First-principles data

When WMoSi4 (space group Cmmm) is calculated with SevenNet-l3i5 (machine-learned potential), the GH is 99.25 GPa, the isotropic Young's modulus in the Voigt–Reuss–Hill (VRH) scheme is 257.9 GPa, the Hill-averaged Poisson ratio is 0.299, the longitudinal acoustic velocity (polycrystalline average) is 6.594 km/s, the transverse acoustic velocity vT in polycrystalline form is 3.530 km/s and the Debye temperature ΘD from the average sound velocity is 491.4 K.
When CdTl2In2As4Se (space group R3m, No. 160) is calculated with MACE-MPA-0+D3(BJ) (machine-learned potential), the GH is 13.77 GPa, the isotropic Young's modulus in the Voigt–Reuss–Hill (VRH) scheme is 38.02 GPa, the c11 is 76.82 GPa, the c12 is 44.09 GPa, the c13 is 38.83 GPa and the c33 is 80.21 GPa.
When PbAs2O6 (space group P-31m, No. 162) is calculated with DFT-PBE, the GH is 53.15 GPa, the isotropic Young's modulus in the Voigt–Reuss–Hill (VRH) scheme is 137.4 GPa, the c11 is 237.9 GPa, the c12 is 97.75 GPa, the c13 is 59.54 GPa and the c33 is 136.5 GPa.
When TiMo7 (space group Cmmm, No. 65) is calculated with PET-OMAD-S (machine-learned potential), the GH is 82.38 GPa, the isotropic Young's modulus in the Voigt–Reuss–Hill (VRH) scheme is 221.6 GPa and the Hill-averaged Poisson ratio is 0.345.
We ran SevenNet-0+D3(BJ) (machine-learned potential) on SbI3Cl3F5 (space group P1, No. 1) and found that its GH is 2.92 GPa, its isotropic Young's modulus in the Voigt–Reuss–Hill (VRH) scheme is 8.00 GPa, its ω_max(Γ) of the simulation cell is 536.6 cm⁻¹ and its Hill-averaged Poisson ratio is 0.370.
When CaF2-type CoSi2 is calculated with GFN1-xTB (tight binding), the GH is 44.24 GPa, the isotropic Young's modulus in the Voigt–Reuss–Hill (VRH) scheme is 122.3 GPa, the c11 is 220.4 GPa, the c12 is 149.5 GPa and the c44 is 51.32 GPa. In the lab, it shows a Young's modulus of 160 GPa, a C11 of 225 GPa (single crystal, 298 K, ultrasonic), a C12 of 138 GPa (single crystal, 298 K, ultrasonic) and a C44 of 84 GPa (single crystal, 298 K, ultrasonic).
We ran SevenNet-0 (machine-learned potential) on Te2TiO6 (space group P21/c, No. 14) and found that its GH is 12.30 GPa, its isotropic Young's modulus in the Voigt–Reuss–Hill (VRH) scheme is 30.28 GPa, its ω_max(Γ) of the simulation cell is 738.2 cm⁻¹, its Hill-averaged Poisson ratio is 0.231, its longitudinal acoustic velocity (polycrystalline average) is 2.897 km/s and its transverse acoustic velocity vT in polycrystalline form is 1.714 km/s.
We ran PET-OMAD-S (machine-learned potential) on Mg2Cd2SeS3 (space group Cm) and found that its GH is 15.29 GPa, its isotropic Young's modulus in the Voigt–Reuss–Hill (VRH) scheme is 41.98 GPa, its ω_max(Γ) of the simulation cell is 331.0 cm⁻¹, its mixing energy relative to MgCdS2 and MgCdSe2 in the P3m1 structure is 10.56 meV atom⁻¹, its Hill-averaged Poisson ratio is 0.373 and its longitudinal acoustic velocity (polycrystalline average) is 4.455 km/s.
We ran DFT-PBEsol on Cd2HgSe2S (space group P3m1, No. 156) (remark: doubtful: the k-mesh, or the interpolation on it, may be too coarse) and found that its GH is 14.26 GPa, its isotropic Young's modulus in the Voigt–Reuss–Hill (VRH) scheme is 39.34 GPa, its c11 is 77.38 GPa, its c12 is 46.44 GPa, its Hill-averaged Poisson ratio is 0.380 and its longitudinal acoustic velocity (polycrystalline average) is 3.424 km/s.
We ran SevenNet-l3i5 (machine-learned potential) on RhCuF8 (space group Imm2, No. 44) (remark: doubtful: the cell is unstable against strain in DFT) and found that its GH is 7.71 GPa and its isotropic Young's modulus in the Voigt–Reuss–Hill (VRH) scheme is 19.60 GPa.
We ran DFT-PBEsol on ordered NaCl0.6Br0.4 (space group C2/m, No. 12) and found that its GH is 14.06 GPa and its isotropic Young's modulus in the Voigt–Reuss–Hill (VRH) scheme is 35.43 GPa.
When Al3In5N4P4 (space group Cm, No. 8) is calculated with SevenNet-l3i5 (machine-learned potential), the GH is 29.78 GPa, the isotropic Young's modulus in the Voigt–Reuss–Hill (VRH) scheme is 80.02 GPa, the ω_max(Γ) of the simulation cell is 579.3 cm⁻¹ and the mixing energy relative to Al2NP and In2NP in the R3m structure is 15.09 meV atom⁻¹.
When CoPdGeSi (space group P4mm) is calculated with MACE-MPA-0 (machine-learned potential), the GH is 44.33 GPa, the isotropic Young's modulus in the Voigt–Reuss–Hill (VRH) scheme is 120.8 GPa, the c11 is 165.6 GPa, the c12 is 145.5 GPa, the c13 is 111.1 GPa and the c33 is 268.0 GPa.
When In2AlGaO6 (space group Pm, No. 6) is calculated with DFT-PBE, the GH is 77.89 GPa, the isotropic Young's modulus in the Voigt–Reuss–Hill (VRH) scheme is 203.4 GPa, the ω_max(Γ) of the simulation cell is 627.9 cm⁻¹, the mixing energy relative to InAlO3 and InGaO3 in the R3m structure is 0.252 meV atom⁻¹, the Hill-averaged Poisson ratio is 0.306 and the longitudinal acoustic velocity (polycrystalline average) is 6.789 km/s.
When BaNCSI (space group P21/m) is calculated with MACE-MPA-0+D3(BJ) (machine-learned potential), the GH is 10.53 GPa, the isotropic Young's modulus in the Voigt–Reuss–Hill (VRH) scheme is 28.03 GPa, the ω_max(Γ) of the simulation cell is 2101 cm⁻¹, the Hill-averaged Poisson ratio is 0.332, the longitudinal acoustic velocity (polycrystalline average) is 3.253 km/s and the transverse acoustic velocity vT in polycrystalline form is 1.633 km/s.
When AlW2Mo3 (space group Pm) is calculated with SevenNet-0 (machine-learned potential), the GH is 20.75 GPa, the isotropic Young's modulus in the Voigt–Reuss–Hill (VRH) scheme is 60.55 GPa, the ω_max(Γ) of the simulation cell is 282.5 cm⁻¹, the mixing energy relative to WMo and AlMo in the P2/m structure is 10.78 meV atom⁻¹, the Hill-averaged Poisson ratio is 0.459 and the longitudinal acoustic velocity (polycrystalline average) is 4.814 km/s.